{"compound": "GaN", "system": "complex of gallium-site lithium and beryllium in an interstitial position, charge +1, spin 1/2, about Cs symmetry, nucleus: Ga with 4 N at 1.93 to 1.95 Å, 1.95 Å from the atom with the most spin, mean of 2 alike", "method": "r²SCAN on HSE06 geometries", "nuclear quadrupole coupling constant (NQCC) of gallium-69 [MHz]": 12.9, "atomic spin population (Voronoi partitioning) [electrons]": -0.008}